Calculated properties

rhombohedral Al5GaN5P in No. 146
functional: PET-OMat-S+D3(BJ) (machine-learned potential)
transverse wave speed c_T in a polycrystalline solid: 5.106 km s⁻¹
Debye temperature from elastic constants: 741.4 K

monoclinic CdHgZn2Se4 in No. 6
functional: DFT-r2SCAN
transverse wave speed c_T in a polycrystalline solid: 1.847 km s⁻¹
Debye temperature from elastic constants: 209.2 K

monoclinic La2Pt2NiPd7 in No. 12
functional: MACE-MPA-0 (machine-learned potential)
transverse wave speed c_T in a polycrystalline solid: 2.119 km s⁻¹
Debye temperature from elastic constants: 266.9 K

ScAgZn4 in P63mc
functional: PET-OMat-S (machine-learned potential)
transverse wave speed c_T in a polycrystalline solid: 1.825 km s⁻¹
Debye temperature from elastic constants: 241.0 K